crystal, symmetry, system, method, remark, result
tetragonal Sn2NiFeV2, I-42d, -, GGA-PBEsol, -, hole effective mass (harmonic mean over directions) 1.330 m_0; Hill-averaged shear modulus GH 56.68 GPa; aggregate Young's modulus Y (VRH) 152.1 GPa; C11 268.1 GPa; C12 104.8 GPa
monoclinic K4CsH5, C2/m, "(100) surface plane, 11.7 Å film", HSE, -, calculated band gap 3.43 eV
tetragonal InPtMg2Sr, I4mm, "(100) surface plane, 6.6 Å film", r2SCAN+SOC, -, calculated band gap 0.00 eV
orthorhombic Mg5S3TeSe, Imm2, -, PET-OMat-S (machine-learned potential), -, "speed of sound (shear waves, polycrystal) 3.437 km/s; Debye characteristic temperature from elastic data 415.8 K"
HfZrAg, P4/nmm, "Zn substituting for Ag, 1 in 8", r²SCAN, -, "a-axis length 3.148 angstrom; lattice constant c 12.56 angstrom; doped-site bond distance d_avg, averaged over the 12 nearest neighbours 2.988 angstrom; ΔV/V (per-atom volumes) -0.621 %"
tetragonal MoNb5, P4/mmm, "(110) surface plane, 9.2 Å film", GGA-PBEsol, -, surface energy per unit area 2.48 J/m²
D019 Fe3Sn, P63/mmc, "Cd substituting for Fe, 1 in 18", HSE, -, average DOS within approximately ±0.4 eV of the Fermi level 0.325 states/eV per atom; spin polarisation in the vicinity of the Fermi level -33.79 %; total magnetic moment per cell 49.55 μB; largest single-site spin moment (m_max) 3.108 μB
trigonal Ga6Y2La, P-31m, -, r²SCAN, -, average DOS within approximately ±0.4 eV of the Fermi level 0.398 states/eV per atom
trigonal Ti6N2O, P-31m, "(10-10) surface plane, 4.5 Å film", r²SCAN, -, surface energy per unit area 2.77 J/m²
Ti3SiO8, Pm, -, GGA-PBEsol, -, calculated largest Eg near the Fermi energy 2.627 eV; calculated gap between the highest occupied and lowest unoccupied levels 2.627 eV
tetragonal Mo3Nb2Ta, P4/mmm, -, SevenNet-0 (machine-learned potential), without LO-TO splitting, maximum zone-center phonon frequency (no LO-TO splitting) 201 cm^-1
rhombohedral Sn4AuPd2, R-3m, "(10-11) surface plane, 11.2 Å film", HSE, doubtful: it includes the strain energy of another functional's geometry, surface energy per unit area 0.65 J/m²
monoclinic Cu6AgAlCo6, Pm, -, r²SCAN, doubtful: it includes the strain energy of another functional's geometry, enthalpy of mixing ΔH_mix from the R3m end members Co3AgCu3 and Co3AlCu3 -24.69 meV/atom
TiNi2Sn, Fm-3m, "(110) surface, 4.3 Å film", r2SCAN+rVV10, -, surface energy per unit area 1.77 J/m²
tetragonal Sn2Rh, I4/mcm, "arsenic incorporated on the tin sublattice, 25% As", LAK, -, average DOS within approximately ±0.4 eV of the Fermi level 0.435 states/eV per atom
trigonal Na2SrSe2, P-3m1, -, DD-r2SCANH, -, calculated band gap 4.21 eV
orthorhombic lithium zinc germanate, Pmn2_1, "(110) surface plane, 8.2 Å film", HISS, -, CBM depth below vacuum 1.97 eV
trigonal Ga2InNi2, P-3m1, "(10-10) surface plane, 11.0 Å film", HSE, doubtful: it includes the strain energy of another functional's geometry, surface energy per unit area 1.56 J/m²
TlInSe, C2/m, "(100) surface, 16.2 Å film", GGA-PBEsol, -, work function φ 3.53 eV
1T-titanium diselenide, -, "hafnium incorporated on the titanium sublattice, 11.1% Hf", HLE17, -, average DOS within approximately ±0.4 eV of the Fermi level 0.346 states/eV per atom
monoclinic TeSO4, Cc, "neutral lithium interstitial defect, 24-atom cell", r²SCAN, -, total magnetic moment per cell 1 μB
Hf2Ti2CrN4, Cm, -, GGA-PBEsol, -, volume per atom 10.9 Å3/atom
tetragonal Nb3B2, P4/mbm, "gallium incorporated on the boron sublattice, 1 in 12", HSE, -, average DOS within approximately ±0.4 eV of the Fermi level 0.255 states/eV per atom
MgCd7SSe7, P3m1, "Zn substituting for Cd (site 6 of 7), 1 in 21", r2SCAN+SOC, doubtful: it includes the strain energy of another functional's geometry, substitution energy -0.11 eV